monoclinic Mo₂NCl₈ [P2/c]
functional: r2SCAN+U+rVV10
formation energy: -0.77 eV per atom

trigonal SnGa₂Ba₃O₈ [P3̄m1]
functional: hybrid DFT (HSE06)
calculated least direct gap: 4.03 eV
calculated band gap with spin-orbit coupling: 3.94 eV
calculated least direct gap with spin-orbit coupling: 4.00 eV

tetragonal In₆PdLa [P4/mmm]
functional: DFT (r2SCAN)
mean Bader charge (La): 1.44 e
mean Bader charge (Pd): -0.89 e
mean Bader charge (In): -0.09 e

tetragonal Al₂AuBaGe [I4mm]
functional: DFT (r2SCAN)
electrons per atom (filled shells, Ba 5p): 5.9
band centre from the Fermi level (filled shells, Ba 5p): -13.50 eV
electrons per atom (filled shells, Au 5d): 9.6
band centre from the Fermi level (filled shells, Au 5d): -5.58 eV
electrons per atom (filled shells, Al 3p): 2.3
band centre from the Fermi level (filled shells, Al 3p): -3.64 eV